{"compound": "single Fe atom on freestanding pristine monolayer 1T-ZrS2", "system": "adsorption configuration, supercell of 48 atoms excluding the adatom", "method": "HSE06+rVV10 on r2SCAN+rVV10 geometries", "HOMO energy relative to the vacuum level on the atom's side [eV]": -5.78, "ε_LUMO relative to E_vac on the atom's side [eV]": -4.82}
{"compound": "ScRh3Si7", "space_group": "R-3c, no. 167", "system": "r2SCAN-relaxed structure", "method": "GGA-PBEsol", "ρ₀λ product along a (constant mean free path approximation) [×10⁻¹⁶ Ω m²]": 46.8, "c-axis ρ₀λ figure of merit in the constant-mean-free-path approximation [×10⁻¹⁶ Ω m²]": 116, "ρ×λ figure of merit (constant mean free path, from the isotropic average of the conductivity tensor) [×10⁻¹⁶ Ω m²]": 58.4}
{"compound": "amorphous HfO2 surface with OH at an areal density of 6.7 nm⁻²", "system": "Cl atom (bonded to Mo, and to Hf of the surface; accepting an H bond from O) of intact adsorbed MoOCl4, adsorbed at an areal density of 0.84/nm²", "method": "PBEsol ΔSCF on r2SCAN+rVV10 geometries", "remark": "not checked against measurements; one small patch, and a learned potential made the glass; at best metastable, as a reacted form is lower; a bond of the surface opens", "Cl 2p3/2 XPS chemical shift referenced to the Cl atom bonded to Mo in the free MoOCl4 molecule [eV]": -2.56}
{"compound": "clean C54-TiSi2(001)", "system": "reacted Si2H6 (split into 2 × SiH3 (on Si and Ti)), adsorbed at an areal density of 0.64/nm²", "method": "r2SCAN on r2SCAN+rVV10 geometries", "remark": "the thin slab distorts; the surface is metastable, as it has a lower form; other products may be lower", "work function of the adsorbate-covered surface [eV]": 3.97}
{"compound": "Si-H bond breaking in Si(OH)F2-H (etch species: OH⁻, solvent: water)", "system": "3 extra explicit H2O, [etchant] = 1 M, associative pathway", "method": "r2SCAN-D4/SMD//B3LYP-D4", "remark": "this method missed its lab check; the change with temperature is unreliable", "log10 of the Eyring rate constant per bond (s⁻¹) at 80 °C and 1 M etchant": 4.3}
{"compound": "gaseous WF5(OSiMe3)⁺", "system": "doublet, cation of: pentafluoro(trimethylsiloxo)tungsten", "method": "ωB97X-D3(BJ)", "Hirshfeld partial charge on tungsten [e]": 1.02, "lowest Hirshfeld partial charge on any F atom [e]": -0.17, "most positive Hirshfeld charge on a single F atom [e]": -0.12, "Hirshfeld charge on the trimethylsiloxo ligand [e]": 0.72, "spin population (Hirshfeld) of the tungsten atom": 0.01, "Hirshfeld spin population on each F atom": 0.00}
{"compound": "splitting of SiH2OCH3* into CH3O* and SiH2* on the TaSi2(10-12) surface with silicon as the outermost layer", "method": "RPBE//rev-vdW-DF2", "remark": "the surface itself rearranges", "transition-state energy relative to the adsorbed reactant [eV]": 0.23}
{"compound": "dissociative electron ionisation of an isolated HOCl molecule giving neutral OH, Cl⁺ and 2 outgoing electrons", "method": "r2SCAN-D4//ωB97X-D3(BJ)", "remark": "not checked against measurements", "thermodynamic threshold (T = 0 K) [eV]": 15.31}
{"compound": "slab model of the tetragonal Hf0.5Zr0.5O2 (110) surface (P42/nmc, free-standing, 8 cation layers)", "system": "indexed using lattice parameters 3.6, 3.6 and 5.2 Å, Hf planes alternating with Zr planes, 2 exchange(s) of type O → 2 F per 26 Å² on each of the two surfaces", "method": "r2SCAN+rVV10", "remark": "not checked against measurements; it may have no barrier to the lower form; only metastable", "magnitude of the in-plane cation–anion polar displacement at the film center [Å]": 0.104, "magnitude of the out-of-plane cation–anion polar displacement at the film center [Å]": 0.002}
{"compound": "a-HfO2 between two TaN(001) contacts (4.8 extra O/nm²)", "system": "O atom (bonded to 3 Hf at 2.09 to 2.15 Å; 1.9 Å from the defect's centre; 4.3 Å into the amorphous HfO2 from the electrode's outer plane) at an O vacancy (3.8 Å into the amorphous HfO2 from the electrode's outer plane) in a stack", "method": "LAK ΔSCF on r2SCAN geometries", "remark": "atoms' shifts narrowly missed their lab check; one small model of the interface; the stack has a lower, rebuilt form; the shift's zero is unsure by a few tenths of an eV", "O 1s binding energy shift with respect to the average in defect-free amorphous HfO2 at 3–5.5 Å from the metal [eV]": 0.76}
{"compound": "the second transition state in the aqueous cleavage of the Y-O bond of YF2(H2O)-OY(OH)2(H2O) (a cluster model of Y2O3) by HCl", "system": "3 further explicit waters, etchant at 1 mol/L, its parts already together, a path on which the metal first binds the new group; at this point: Y-O breaks", "method": "ωB97M-V/SMD//B3LYP-D4", "WBI of the Y–O bond to the leaving group": 0.07, "IAO atomic charge at the Y centre [e]": 1.46, "q_IAO(leaving O) [e]": -0.85}
{"compound": "rock-salt MgO", "system": "substitutional C impurity at the O site, charge +1, spin 3/2, about Oh symmetry, nucleus: O with 6 Mg at 2.10 to 2.13 Å, 2.96 Å from the atom with the most spin, mean of 12 alike", "method": "HSE", "¹⁷O A_iso [MHz]": -3.85, "uniaxial hyperfine constant b of the oxygen-17 nucleus (A∥ = a + 2b) [MHz]": -2.56, "¹⁷O quadrupole coupling constant [MHz]": 0.51, "electric field gradient asymmetry parameter": 0.64, "∫(ρ↑ − ρ↓) dV over the atom's Voronoi cell [electrons]": 0.040, "s-projected spin magnetization within the atom's PAW sphere [electrons]": 0.002}
{"compound": "the reaction CH3C* → CH3* + C* on Al-terminated γ-TiAl(110)", "method": "harmonic transition-state theory on rev-vdW-DF2", "remark": "this method missed its lab check on barriers", "lg(k_fwd/s⁻¹) at 200 °C": -1.2, "lg(k_fwd/s⁻¹) at 300 °C": 1.3, "lg(k_fwd/s⁻¹) at 400 °C": 3.0}
{"compound": "bond scission of adsorbed CH2CNHC that gives CH2CNC* and H* on rhodium (111)", "method": "rev-vdW-DF2", "remark": "not checked against measurements", "ΔE_rxn (species adsorbed separately) [eV]": -0.02}
{"compound": "clean α-Al2O3(0001) slab", "system": "surface Al atom (bonded to 3 O, and to N of the adsorbate; 0.4 Å above the adsorbate-free surface's top heavy atom) beside intact adsorbed SiH2(NEt2)2, adsorbed at an areal density of 0.73/nm²", "method": "r2SCAN ΔSCF on r2SCAN+rVV10 geometries", "remark": "its lab check passed, but had no case like this; partly dissociated, with a bond stretched by over 18%; its calibration, in a metal, may not carry over", "binding energy E_b of the aluminum 2p3/2 level with respect to the vacuum level of the surface without adsorbates (calibrated to one measured line) [eV]": 78.34}
{"compound": "the reaction Ta(NH2)F4* → Ta(NH2)F3* + F* on N-terminated ε-TaN(10-11)", "method": "RPBE//rev-vdW-DF2", "transition-state energy relative to the adsorbed reactant [eV]": 0.20}